Simulation summary

octafluorocyclobutane adsorbed on Si(100)-(2×1), with one F on each dimer atom, coverage 0.85 × 10¹⁴ cm⁻², molecular state | ωB97M-V//r²SCAN+rVV10 (remark: not checked against measurements) | adsorption energy E_ads (negative = exothermic): -0.39 eV
Zr(NMe2)4 adsorbed on amorphous Al2O3 with 7.2 F per nm², coverage 0.45 × 10¹⁴ cm⁻², molecular state | RPBE-D3//r²SCAN+rVV10 (remark: not checked against measurements; one small patch, and a learned potential made the glass; the surface is metastable, as it has a lower form; a bond of the surface opens) | adsorption energy E_ads (negative = exothermic): -2.75 eV
atomic Br adsorbed on bare Rh(111), coverage 1.01 per nm² | r²SCAN+rVV10 (remark: this method missed its lab check) | adsorption energy E_ads (negative = exothermic): -3.62 eV | E_ad referenced to 0.5 Br2: -2.45 eV
HfCp2Cl2 adsorbed on dried amorphous SiO2, with strained, exposed Si and 1.4 free OH per nm², coverage 0.69 per nm², intact | RPBE-D3//r²SCAN+rVV10 (remark: the same calculation in r2SCAN+rVV10 missed its lab check; one small patch, and a learned potential made the glass; the surface is metastable, as it has a lower form) | adsorption energy E_ads (negative = exothermic): -0.80 eV